Simulation summary

We ran PBE on orthorhombic AgAsK2 (Cmcm) (remark: doubtful) and found that its mean electronic relative permittivity is 6.958 and its long-wavelength refractive index (mean over directions) is 2.638.

We ran PBEsol on a boron substitutional on silicon in α-cristobalite silicon(IV) oxide (12.5% B doping) and found that its net spin moment of the cell is 1 μB and its largest spin moment on one atom is 0.191 μB.

We ran PBEsol on the (100) surface plane of tetragonal zirconium oxide (10.7 Å thick film) and found that its electron affinity is 2.31 eV. Measurements on ZrO2 (phase not stated) find an electron affinity of 2.5 eV.

When the (11-20) surface of Ag2GaAlO4 (P-3m1) (6.0 Å film) is calculated with PBE, the mean distance to the nearest neighbour is 1.907 Å, the distance between the film's outermost nuclei is 5.276 Å and the shortest distance between two atoms is 1.793 Å.